Simulation summary

* O interstitial near the polar-face interfaces of SiO2 on 4H-SiC, model 3, 0.7 Å into the amorphous SiO2 from interface 1, the Si face, (0001), of 4H-SiC against SiO2, bonded to 1 C + 1 Si at charge +2, bonded to 2 Si at charge -2, Fermi level at the VBM of 4H-SiC, against O2 molecules: r²SCAN (remark: one site in one model; a charge may be bound only by the small cell; not checked against measurements) formation energy of the defect with charge q = -1 -0.61 eV